crystal & case & theory & remark & infrared intensity lost (per cell, as that of one line of the same height) [km/mol] \\
\hline
amorphous SiO$_{2}$ with 4.1 OH/nm² & loss peak (mostly the C-H stretch of CH bonded to two C and Ru) in the infrared difference spectrum (after less before, reacting groups only, field normal to the surface, 20 cm-1 line width) of the step O-H* + O-Ru(C5H5)* → (O)2Ru* + CpH (earlier: RuCp2 binds at O-H and loses Cp as CpH), 1.5 nm² surface cell & r²SCAN+rVV10 & not checked against measurements; one small patch, and a learned potential made the glass; the product may have lower forms & 1.0 \\